DFT results

Formula  Symmetry  Theory  Remark  Result
La3Ir2Au  R-3c  r²SCAN  the crystal is unstable  energy to give off solid La 0.66 eV per La atom
Ag(NO2)2  C2/m  r²SCAN  -  formation energy -0.1 eV per atom